Q: What does r2SCAN+rVV10//rev-vdW-DF2 give for the dissociation step Al(CH3)(a) → Al(a) + CH3(a) on rhodium (211) (remark: the same calculation in rev-vdW-DF2 missed its lab check; the slab's lower magnetic state isn't used)?
A: The reaction barrier measured from the adsorbed reactant is 0.36 eV.

Task: estimate the rev-vdW-DF2 result for the elementary step BH2OC(CH3)(CHC(CH3)(O))* → BHOC(CH3)(CHC(CH3)(O))* + H* over the Ru(10-11) slab (remark: this method missed its lab check; further bonds break past the saddle; the top lies below the separated reactants or products).
Answer: reaction barrier measured from the adsorbed reactant -0.04 eV and transition-state level on the energy profile, with the gas-phase reactant as zero -2.95 eV

Q: What does optB88-vdW//rev-vdW-DF2 give for CH3F* dissociation to CH3* + F* at the (321) surface of molybdenum (remark: the same calculation in rev-vdW-DF2 missed its lab check)?
A: The reaction barrier measured from the adsorbed reactant is 0.41 eV and the transition-state level on the energy profile, with the gas-phase reactant as zero is -0.13 eV.

Q: What does optB88-vdW//rev-vdW-DF2 give for the transfer of one hydrogen atom from C2H4* to the surface, leaving CH2CH*, on NiAl(110) (Al/Ni-terminated, 6.4 preadsorbed Al(CH3)/nm²) (0.94 nm² of surface per periodic cell) (remark: the same calculation in rev-vdW-DF2 missed its lab check on clean surfaces' barriers; the layer rearranges into a higher form than its reference, and a lower one may exist; only an estimate, as no saddle converged)?
A: The reaction barrier measured from the adsorbed reactant is 1.58 eV, the reverse activation barrier from the separately adsorbed products is 0.69 eV and the transition-state level on the energy profile, with the gas-phase reactant as zero is 1.37 eV.

Task: estimate the r2SCAN+rVV10//rev-vdW-DF2 result for AlI2(ads) → AlI(ads) + I(ads) on Al-terminated γ-TiAl(110) (remark: the same calculation in rev-vdW-DF2 missed its lab check; the slab's lower magnetic state isn't used).
Answer: reaction barrier measured from the adsorbed reactant 0.25 eV

Task: estimate the RPBE//rev-vdW-DF2 result for the breakup of surface-bound SiClF into surface-bound SiCl and F fragments on (021)-oriented, Si-terminated C49 TiSi2 (crystal axes chosen so that a < c < b).
Answer: reaction barrier measured from the adsorbed reactant 0.88 eV

Q: What does rev-vdW-DF2 give for the reaction CN* → C* + N* on Mo/Si-terminated tetragonal MoSi2(110) (remark: this method missed its lab check)?
A: The reaction barrier measured from the adsorbed reactant is 1.42 eV.